transition-state theory on r²SCAN+rVV10 (no better than guessing on published processes) run on bare NiAl(110) versus methylated amorphous SiO2 (a model of SiOCH), with 2.8 Si-CH3 and 1.4 OH per nm², initial uptake of bis(ethylcyclopentadienyl)ruthenium with no inhibitor, at 10 Pa precursor (remark: this method missed its lab check on sticking probabilities; first steps on ideal surfaces, not a film's selectivity; one patch of a glass that a learned potential made; the slab may have a lower form; this approach missed its lab check on selectivity; uptake on NiAl(110) may be too high; uptake on SiOCH may be too high) finished: log₁₀(r(NiAl(110))/r(SiOCH)), T = 250 °C = 16.5, log₁₀(r(NiAl(110))/r(SiOCH)), T = 350 °C = 13.2